DFT results

At the DFT-PBEsol level, the impurity-diffusion jump of one manganese atom into a neighboring aluminum vacancy in Al [No. 225] (hop length 2.83 Å, hop vector (0, 0.5, 0.5) in units of the lattice vectors a, b, c) (remark: not checked against measurements) shows a migration energy Em of 1.13 eV.

At the RPBE level, the jump of one solute Zn atom into a neighboring Au vacancy in Au [Fm-3m] (2.92 Å jump with fractional vector 0, 0.5, 0.5) (remark: not checked against measurements) shows a migration energy Em of 0.21 eV.

At the RPBE level, the impurity-diffusion jump of one chromium atom into a neighboring rhodium vacancy in Rh [No. 225] (hop length 2.69 Å, hop vector (0, 0.5, 0.5) in units of the lattice vectors a, b, c) (remark: not checked against measurements) shows a migration energy Em of 1.25 eV.

According to RPBE, the impurity-diffusion jump of one rhodium atom into a neighboring molybdenum vacancy in Mo [No. 229] (hop length 2.73 Å, hop vector (0.5, 0.5, 0.5) in units of the lattice vectors a, b, c) (remark: not checked against measurements) has a migration energy Em of 0.79 eV.